1. Fe2Ni3Al3 (space group Amm2): DFT (PBEsol) bulk modulus B 177 GPa